rhombohedral indium chloride In5Cl9 (R-3c, no. 167) (at 1.5 GPa) was studied in PBEsol (remark: doubtful), where its hole mass (harmonic mean over directions) equals 2.542 m_e. Within rev-vdW-DF2, hexagonal MoRu intermetallic (P-6m2, no. 187) (-1.2% isotropic strain within the (0001) plane) is found to have a density of states within about 0.2 eV of the Fermi level of 0.835 states/eV per atom and a mean Fermi velocity of 5.522 10⁵ m/s. Within r²SCAN+D4, cubic CuAl3 intermetallic (Pm-3m, no. 221) is found to have a volume of 14.5 Å³/atom. rhombohedral Cd4ZnS3Se2 (R3m, no. 160) (+2.4% isotropic strain within the (0001) plane) was studied in mBJ, where its mean electron mass equals 0.22 m_e. Within PBE, NbW2IrO8 (Cmmm) (+2.25% shear strain between [100] and [010]) (remark: doubtful) is found to have a density of states within about 0.4 eV of the Fermi level of 0.487 states/eV per atom. Within MEAM (force field), PdNi (Pm-3m) is found to have an energy relative to the C2/m structure of 270.8 meV/atom. Within r²SCAN, trigonal tantalum tungsten molybdenum nitride TaW2MoN4 (P-3m1, no. 164) (-2.4% isotropic strain within the (0001) plane) is found to have a strain normal to the (0001) plane of 1.371 %. Within PBE+D3(BJ), rhombohedral Bi2OSeTe (R3m, no. 160) is found to have a volume of 24.8 Å³/atom. Within r²SCAN, In4GaAlAs6 (Cm) (at 1 GPa) is found to have a volume of 26.1 Å³/atom. Within r²SCAN, Sr2LaMn3O9 (C2/m) is found to have a largest spin moment on one atom of 3.250 μB. Within SevenNet-l3i5 (machine-learned potential), chalcopyrite CuGaSe2 (I-42d) (remark: without LO-TO splitting) is found to have a top optical phonon of 232 cm-1. As measured, it has a highest zone-centre phonon of 273 cm⁻¹ (chalcopyrite, single crystal, E mode, Raman). HfZrGe2O8 (C222) was studied in PBE, where its shear modulus (Hill average) equals 56.73 GPa, its Young's modulus (Hill average) equals 153.1 GPa, its Poisson's ratio (Hill average) equals 0.349, its longitudinal speed of sound in a polycrystal equals 6.435 km/s and its transverse speed of sound in a polycrystal equals 3.099 km/s. Within LDA, tetragonal tin lead sulfide SnPb2S3 (I4/mmm, no. 139) (under uniaxial strain of +1.5% in the [001] direction) is found to have an energy relative to the unstrained cell of 2.585 meV/atom and a uniaxial stress, positive in tension of 2.212 GPa. rhombohedral cobalt indium lead sulfide Co3InPbS2 (R-3m, no. 166) was studied in PET-OMat-S (machine-learned potential), where its lowest optical phonon at the zone centre (negative if imaginary) equals 59.69 cm⁻¹. orthorhombic NbMoRuCo intermetallic (Pmmm, no. 47) was studied in PBE, where its calculated band gap equals 0.00 eV. Within PBEsol, tetragonal AuGa2 intermetallic (I4/mcm, no. 140) is found to have an energy of formation of -0.15 eV/atom. tetragonal magnesium scandium lutetium oxide MgScLuO4 (I4mm, no. 107) was studied in PBE, where its calculated smallest direct gap equals 3.059 eV. trigonal gold gallium selenide AuGaSe2 (P-3m1, no. 164) was studied in PET-OMat-S (machine-learned potential) (remark: without LO-TO splitting), where its top optical phonon equals 153 cm-1. Within rev-vdW-DF2, trigonal Ta2Mo2SSe7 (P3m1, no. 156) (remark: doubtful) is found to have a lattice constant c of 25.73 Å. Within rev-vdW-DF2, trigonal Ge2Sb2Se5 (P-3m1, no. 164) (remark: doubtful: the gap is so narrow that the bands may be crossed or inverted) is found to have a calculated band gap of 0.09 eV. Within PBEsol, rhombohedral scandium gallium aluminum oxide Sc2GaAlO6 (R3, no. 146) (in the In2GaAlO6 lattice) is found to have a shear modulus (Hill average) of 81.78 GPa, a Young's modulus (Hill average) of 209.9 GPa, an elastic constant C11 of 298.3 GPa, an elastic constant C12 of 120.6 GPa and an elastic constant C13 of 91.13 GPa. Within LDA, monoclinic W4S5Se3 (Pm, no. 6) (+2% isotropic strain within the (001) plane) is found to have a mean electron mass of 0.43 m_e. Within PBE, trigonal niobium subcarbide (P-3m1, no. 164) is found to have a density of states within about 0.2 eV of the Fermi level of 0.459 states/eV per atom and a mean Fermi velocity of 2.867 10⁵ m/s. MnZnO2 (Pmc21) was studied in rigid-ion Morse (force field) (remark: without LO-TO splitting), where its top optical phonon equals 621 cm-1. rhombohedral hafnium tin nitride Hf3Sn3N8 (R-3m, no. 166) (+2% isotropic strain within the (11-20) plane) was studied in PET-MAD-S 1.6 (machine-learned potential), where its volume equals 13.5 Å³/atom. Within r²SCAN, tetragonal tantalum niobium carbide TaNbC2 (P4/mmm, no. 123) is found to have an elastic constant C13 of 161.5 GPa, an elastic constant C33 of 661.1 GPa, an elastic constant C44 of 176.7 GPa, a Poisson's ratio (Hill average) of 0.240, a longitudinal speed of sound in a polycrystal of 7.390 km/s and a transverse speed of sound in a polycrystal of 4.324 km/s. Within PBE, HgMnTe2 (P-3m1) (on the lattice of CdMnTe2) is found to have a density of states within about 0.2 eV of the Fermi level of 0.550 states/eV per atom, a mean Fermi velocity of 4.644 10⁵ m/s, a spin polarisation near the Fermi level of 25.28 % and a largest spin moment on one atom of 3.530 μB. orthorhombic tantalum chromium carbide Ta2CrC3 (Immm, no. 71) was studied in PBEsol, where its energy of formation equals -0.40 eV/atom. Within LDA, monoclinic Hf2WS3Te3 (Cm, no. 8) (remark: doubtful: it includes the strain energy of another functional's geometry) is found to have an energy of formation of -0.89 eV/atom. trigonal TiSnS2Se2 (P3m1, no. 156) (-1% isotropic strain within the (0001) plane) was studied in PBE+D3(BJ), where its lattice constant a equals 3.570 Å, its lattice constant c equals 11.81 Å, its density equals 4.948 g/cm³, its mean distance to the nearest neighbour equals 2.538 Å, its shortest distance from S to its first shell of neighbours equals 2.428 Å and its longest distance from S to its first shell of neighbours equals 2.560 Å. orthorhombic BAl2PAs2 (Imm2, no. 44) was studied in PBE+D3(BJ) (remark: doubtful), where its hole mass (harmonic mean over directions) equals 0.265 m_e. Ta2WCN2 (Amm2) (-1.5% uniaxial strain along [010]) was studied in PBE, where its density of states within about 0.2 eV of the Fermi level equals 0.138 states/eV per atom, its energy relative to the unstrained cell equals 3.594 meV/atom and its uniaxial stress, positive in tension equals -6.615 GPa.